hybrid DFT (HSE06) run on Hf2ZrC3 (space group I4/mmm), (1 0 0) facet, 9.8 Å film finished: WF = 3.31 eV
r²SCAN+SOC run on V8Mo (space group I4/mmm), (1 0 1) facet, 5.6 Å film finished: WF = 3.85 eV
DFT (PBEsol) run on LaPdCuSn2 (space group P2_1/m), (0 1 0) facet, 8.9 Å film finished: WF = 4.07 eV
hybrid DFT (HSE06) run on Ca6Pd5Ag (space group Cmmm), (0 1 0) facet, 7.4 Å film finished: WF = 3.03 eV